First-principles data

When a surface O atom (bonded to 3 Zr, and to Hf of the adsorbate; 0.3 Å below the adsorbate-free surface's top heavy atom) beside the adsorbed product of the step HfCl3* → HfCl2* + Cl* (earlier: HfCl4 dissociates at its bond to Cl) on bare monoclinic-phase ZrO₂ (1̄11) substrate (θ = 0.75 nm⁻²) is calculated with r²SCAN ΔSCF on r²SCAN+rVV10 geometries (remark: its lab check passed, but had no case like this; the product may have lower forms), the core-level O 1s binding energy (from the vacuum level of the adsorbate-free surface, calibrated to one measured line) is 535.58 eV, the core-level O 1s binding-energy shift (relative to the substrate's own line) is 0.43 eV, the initial-state part of the O 1s shift (relative to the substrate's own line) is 0.29 eV and the final-state (screening) part of the O 1s shift (relative to the substrate's own line) is 0.14 eV.